DFT results

rev-vdW-DF2 predicts that SiCl2(ads) on Ru(0001) (remark: this method missed its lab check) has a surface binding energy of the adsorbate, Eb (negative if bound) of -3.36 eV and a formation energy E_f with respect to gaseous HCl, SiH4 and H2 of -3.55 eV.

transition-state theory on HSE06-D3(BJ)//r2SCAN+rVV10 with a ωB97M-V cluster correction gives the etch step (*Si)3SiF + H2O(g) → (*Si)2SiF(OH) + *SiH (H2O breaking the Si-Si back bond) on Si(111) with a monolayer of F (one on each outermost Si atom) (periodic slab with a lateral area of 1.15 nm²) (remark: r2SCAN+rVV10 missed its lab check on barriers) a log10 reaction rate (s⁻¹ per free site, from gas, 1 Torr, 25 °C) of -19.5, a log10 reaction rate (s⁻¹ per free site, from gas, 1 Torr, 250 °C) of -10.2, a log10 reaction rate (s⁻¹ per free site, from gas, 1 Torr, 600 °C) of -5.1, a log10 k (k in s⁻¹, reaction from the adsorbed state, 25 °C) of -13.1 and a log10 k (k in s⁻¹, reaction from the adsorbed state, 250 °C) of -2.6.

r2SCAN+rVV10 predicts that the reaction Si-OH + HF → Si-F + H2O of one molecule with one Si-OH bond in amorphous SiO2 with one OH group to six Si (modelled as Si36O75H6) (at one 1.6 Å bond picked for a low product, with the attacked Si bonded to 4 O, and the leaving O to 1 H and 1 Si at an angle of 118° to the bond) (remark: barely checked against measurements; the glass is a bond-switching model; probably about 0.2 eV too low, to judge by coupled cluster on molecules; the highest of 2 saddles) has a barrier height ΔE‡ relative to the infinitely separated molecule and glass of 0.72 eV and an activation barrier ΔE‡ referenced to the molecule's most stable precursor state at the bond of 1.06 eV.

B2GP-PLYP-D3(BJ)//ωB97X-D3(BJ) gives the electron-induced loss of a singly charged chlorine cation from gas-phase CFClI leaving neutral CFI and 2 free electrons (remark: not checked against measurements) a thermodynamic threshold (T = 0 K) of 15.64 eV.

PBE0-D3(BJ)//ωB97X-D3(BJ) gives the gas-phase dissociative electron attachment e⁻ + Htriaz → (CH3)2CHNN + NHiPr⁻ (parent molecule: 1,3-diisopropyltriazene) (remark: not checked against measurements) a thermodynamic threshold (T = 0 K) of 1.40 eV.

DFT (PBEsol) predicts that ScZn12 [I4/mmm] (r2SCAN structure) has an a-axis ρ₀λ figure of merit in the constant-mean-free-path approximation of 19.4 ×10⁻¹⁶ Ω m², a ρλ along the c axis at constant λ of 11.0 ×10⁻¹⁶ Ω m² and a constant-mean-free-path ρλ (harmonic mean over the three principal axes) of 15.5 ×10⁻¹⁶ Ω m².

HSE06 on r2SCAN geometries predicts that an O atom (bonded to 1 In and 2 Zn at 1.87 to 2.09 Å) in amorphous mixed oxide of indium, gallium and zinc in the atomic proportions 2:1:2 (sample 4, generated by quenching, no defect introduced) (remark: such values missed their lab check; a learned potential made the glass) has a nuclear quadrupole coupling constant C_Q of ¹⁷O of 4.90 MHz.

LC-ωPBE predicts that a Ge dangling bond (backed by two Si and one Ge) near the interface of SiO2 on relaxed Si0.75Ge0.25(001) (1.4 Å into the Si0.75Ge0.25 from interface 1, total charge 0, reaction: Ge• + H2 → Ge-H + H) (remark: one path at one site in one model; the released atom ends up bonded, not free; an end point may not be fully relaxed; the same calculation in HSE06 missed its lab check) has an activation energy of the reverse reaction of 0.89 eV.

DFT (r2SCAN) predicts that the Σ21 (111) twist grain boundary in fcc Cu (remark: not checked against measurements) has a work of separation of 2.76 J/m2.

LAK on r2SCAN geometries predicts that an In atom (bonded to 6 O at 2.13 to 2.40 Å) in a-InGaZnO4 obtained at a quenching rate of 3 K ps⁻¹ (sample 1, generated by quenching, no defect introduced) (remark: such values missed their lab check, which had only other elements; a learned potential made the glass) has a ¹¹⁵In quadrupolar coupling constant C_Q of 154 MHz.

PBE0-D3(BJ)//ωB97X-D3(BJ) predicts that the reaction Hf(NH2)3(g) → Hf(NH2)2(g) + NH2(g) (remark: not checked against measurements; the spin-orbit correction may lower a closed shell slightly too much) has a bond dissociation energy D_0 of 4.39 eV.

r2SCAN-D4//PBE0-D3(BJ) predicts that the gas-phase reaction SiMe3(StBu) → SiMe3 + StBu (remark: not checked against measurements) has a bond dissociation enthalpy at 298 K of 353.6 kJ mol⁻¹.